Simulation summary

Task: estimate the sX-LDA result for LiN3 (space group R-3m).
Answer: calculated minimum vertical band gap 5.105 eV

Q: What does GGA-PBEsol give for SnGe3S6SeTe (space group R3m)?
A: The mixing energy relative to Sn4S6SeTe and Ge4S6SeTe in the R3m structure is 7.539 meV per atom.

Task: estimate the r2SCAN+SOC result for a neutral V vacancy (next to 8 V) in V3Ru (space group Fm-3m) (32-atom cell).
Answer: density of states N(E) averaged over approximately EF ± 0.4 eV 0.730 states/eV per atom

Q: What does WC give for the (11-20) ordered ScTe0.5Se0.5 surface (space group P-6m2) (7.7 Å thick)?
A: The WF is 3.2 eV.